HISS gives a boron-for-carbon substitution next to a magnesium-for-silicon substitution (B(C)–Mg(Si)) in 4H-CSi (kk configuration on the C and Si sublattices, M = 2 μ_B (q = +1) and 1 μ_B (q = 0), metastable structure at q = 0) (remark: one charge is never the lowest (negative U); such values missed their lab check) a photon energy of vertical emission on electron capture at charge +1, if radiative of 0.58 eV, a vertical electron photoionization energy of the defect in charge state 0 of 1.38 eV, a vertical emission energy for radiative hole capture at charge state 0 of 2.31 eV and a Franck-Condon photoionization energy for hole release from charge +1 of 3.11 eV.
HISS gives a tungsten-for-aluminum substitution (W(Al)) in corundum (Al2O3) (spin state with total moment 2 μB for defect charge +1 and 3 μB for defect charge 0) (remark: a lower state was found; such values missed their lab check) a photon energy of vertical emission on electron capture at charge +1, if radiative of 3.36 eV, a vertical electron photoionization energy of the defect in charge state 0 of 5.74 eV, a vertical emission energy for radiative hole capture at charge state 0 of 3.71 eV and a Franck-Condon photoionization energy for hole release from charge +1 of 6.09 eV.
DFT (r2SCAN) gives Al on Hf's site next to a vacancy of O in monoclinic HfO2 (P21/c) (on the O site with 3 Hf neighbours at a mean 2.08 Å, net spin 1 μB at charge +2 and 0 μB at charge +1, in a metastable form at charge +1) (remark: one charge would lose its carrier to a band; such energies were too low in their lab check) a photon energy of vertical emission on electron capture at charge +2, if radiative of 3.24 eV.
hybrid DFT (HSE06) gives substitutional zinc next to substitutional zinc (Zn(Si)–Zn(Si)) in diamond cubic Si (Fd-3m) (spin state with total moment 2 μB for defect charge 0 and 1 μB for defect charge -1) (remark: the spin is unsure; such energies were too low in their lab check) a photon energy of vertical emission on electron capture at charge 0, if radiative of 0.79 eV, a vertical electron photoionization energy of the defect in charge state -1 of 0.90 eV, a vertical emission energy for radiative hole capture at charge state -1 of 0.24 eV and a Franck-Condon photoionization energy for hole release from charge 0 of 0.35 eV.